When KNaMo2O4 (C2/m) is calculated with PBEsol+U, of the electrons alone, at long wavelengths, the refractive index is 2.080 and the refractive index anisotropy (Δn) is 0.311.

When Ti4SiC2O (P63/mmc) is calculated with r2SCAN meta-GGA, the phonon-limited resistivity at room temperature along the most conductive direction (r2SCAN) is 57.31 uOhm cm, the maximum-to-minimum directional resistivity ratio from the r²SCAN functional is 1.16, the resistivity due to phonon scattering at 77 K, calculated with Ziman's formula is 4.49 uOhm cm, the temperature coefficient of the phonon-limited resistivity at room temperature in r2SCAN is 0.454 % per K, the r2SCAN Drude scattering time τ at room temperature is 15.4 fs and the unscreened plasma frequency ω_p from the r²SCAN functional is 2.24 eV.

When Ag5Zn4Al (R-3m) is calculated with r2SCAN meta-GGA, the atomic volume is 15.6 Å³ per atom.

We ran Boltzmann equation in PET-MAD, on a structure that the potential relaxed and DFT didn't on CdSnN2 (Pna21) (temperature: 300) and found that its κ_C/(κ_P + κ_C) at room temperature (phonon BTE, ML potential) is 0.43 %, its four-phonon scattering fraction for heat-carrying phonons at room temperature (BTE, MLIP) is 7.5 %, its phonon MFP at 50% of cumulative κ_L at room temperature from the Boltzmann transport equation with an MLIP is 231.9 nm, its aa component of the lattice thermal conductivity tensor at room temperature (phonon Boltzmann equation, ML interatomic potential) is 29.37 W m⁻¹ K⁻¹, its κ_L along b at room temperature (BTE, MLIP) is 30.06 W m⁻¹ K⁻¹ and its c-axis phonon thermal conductivity κ_ph at room temperature (Boltzmann transport equation, MLFF) is 33.32 W m⁻¹ K⁻¹.

When Sn5SeS4 (Ama2) is calculated with r2SCAN meta-GGA, the bulk elastic modulus is 19 GPa.

We ran r2SCAN+U on K2Cu2(SeO3)3 (C2/m) and found that its largest site-resolved magnetic moment is 0.70 μ_B, its magnetisation μ_0M is 0.00 T and its ferromagnetic stabilization energy relative to the lowest competing magnetic order is -18 meV per magnetic atom.

We ran r2SCAN meta-GGA on ordered Sn0.5Ge0.5Te (Cm) and found that its ΔH_f is -0.13 eV per atom.

When GdMgRuB6 (P2/m) is calculated with r2SCAN meta-GGA (remark: the magnetic order is undecided), the largest site-resolved magnetic moment is 6.94 μ_B, the magnetisation μ_0M is 0.88 T, the absolute value of the spin polarization at E_F is 17 % and the ferromagnetic stabilization energy relative to the lowest competing magnetic order is 0.0 meV per magnetic atom.

We ran r2SCAN meta-GGA on MoTe3O9 (R-3) and found that its high-frequency dielectric constant ε_∞ (r2SCAN) is 5.26.

When Zr6Ta2Ir5Ag3Sn6Ge2 (I-43m) is calculated with HSEsol, the atomic volume is 20.3 Å³ per atom.

When ordered Ba0.75Sr0.25Si (Pmm2) is calculated with r2SCAN meta-GGA, the bulk elastic modulus is 37 GPa.

We ran r2SCAN meta-GGA on K7LiTe (P-6m2) and found that its ΔH_f is -0.39 eV per atom.

We ran r2SCAN meta-GGA on SrCa4Ir (I4/m) and found that its hyperbolic bandwidth is 0.00 eV, its chroma is 14, its L* value is 79, its color coordinate a* is 1, its yellowness (b*) is 14 and its smallest principal plasma frequency ħω_p is 2.80 eV.

When HfSnO4 (Cmmm) (temperature: 300) is calculated with Boltzmann equation in PET-MAD, on a structure that the potential relaxed and DFT didn't, the κ_C/(κ_P + κ_C) at room temperature (phonon BTE, ML potential) is 0.68 %, the four-phonon scattering fraction for heat-carrying phonons at room temperature (BTE, MLIP) is 4.1 %, the phonon MFP at 50% of cumulative κ_L at room temperature from the Boltzmann transport equation with an MLIP is 69.1 nm, the aa component of the lattice thermal conductivity tensor at room temperature (phonon Boltzmann equation, ML interatomic potential) is 24.61 W m⁻¹ K⁻¹, the κ_L along b at room temperature (BTE, MLIP) is 26.57 W m⁻¹ K⁻¹ and the c-axis phonon thermal conductivity κ_ph at room temperature (Boltzmann transport equation, MLFF) is 44.31 W m⁻¹ K⁻¹.

When YZrNbB6 (P6mm) is calculated with r2SCAN meta-GGA, the bulk elastic modulus is 230 GPa.

We ran r2SCAN meta-GGA on the (20-23) surface plane of KF (P63/mmc) and found that its E_surf is 0.38 J/m².

When BeIrSbTe2 (Pca21) is calculated with HSE06 hybrid DFT, the calculated smallest direct band-gap energy E_g,dir is 1.68 eV.

We ran r2SCAN meta-GGA on Sr2Ti2O5 (P42/mmc) and found that its bulk elastic modulus is 156 GPa.

We ran r2SCAN+rVV10 on SiOSe (I212121) and found that its calculated band gap is 3.06 eV.

When Li15Mg9Pd11AgSn12 (P3m1) (wavelength: 633, thickness: 10) is calculated with DFT (PBEsol), the color coordinate a* is 0.00, the yellowness (b*) is -30, the chroma is 30, the solar absorptance of a flat surface is 34 %, the visible light transmittance of a film 10 nm thick is 65 % and the hyperbolic bandwidth is 0.00 eV.

When CuBe2GaTe4 (I-4) is calculated with r2SCAN meta-GGA, the G-modulus is 35 GPa and the Young's modulus E is 87 GPa.

We ran Boltzmann equation in the hybrid HSE06 on K4Tl4Al6Si6O24ClF (P23) (temperature: 300) and found that its mean phonon thermal conductivity at room temperature from Boltzmann transport with the HSE06 hybrid functional is 1.38 W m⁻¹ K⁻¹, its lowest principal lattice thermal conductivity (LTC) at room temperature from an HSE06 phonon BTE calculation is 1.38 W m⁻¹ K⁻¹, its ratio of maximum to minimum directional lattice thermal conductivity at room temperature from the Boltzmann transport equation with HSE06 is 1.00, its mean relative phonon linewidth at room temperature (HSE06) is 5.9 % and its HSE06 coherence fraction κ_C/(κ_P + κ_C) at room temperature is 45 %.

When LaScPd2BiSb (P-4m2) (temperature: 300, bands: hse06, doping: 20) is calculated with Boltzmann transport with scattering in proportion to the density of states (r2SCAN's bands fitted to HSE06's, with spin-orbit coupling), the S (n-type, 10²⁰ cm⁻³, 300 K, τ ∝ 1/DOS) is -157 μV/K and the thermopower at p = 10²⁰ cm⁻³ and T = 300 K with a scattering rate proportional to the density of states is 32 μV/K.

When SbAsTe3 (C2/m) (temperature: 600, carriers: electrons, doping: 19) is calculated with AMSET, without screening, in r2SCAN with spin-orbit coupling, the S (AMSET, n_e = 10¹⁹ cm⁻³, T = 600 K) is -199 μV/K.